Computed values

At the r2SCAN meta-GGA level, N trapped at a vacancy of C in WC (P-6m2) (N next to 6 W and 2 C) shows a lowest of the three local vibrational mode energies of N (host atoms fixed) of 66 meV, a N LVM energy (middle of 3 modes, fixed host) of 69 meV and a highest vibrational mode energy ħω of N (host atoms fixed) of 69 meV.
At the r2SCAN meta-GGA level, the point defect Nᵢ in Ag (Fm-3m) (most stable position, N coordination: 6 Ag) shows a lowest of the three local vibrational mode energies of N (host atoms fixed) of 46 meV, a N LVM energy (middle of 3 modes, fixed host) of 46 meV and a highest vibrational mode energy ħω of N (host atoms fixed) of 46 meV.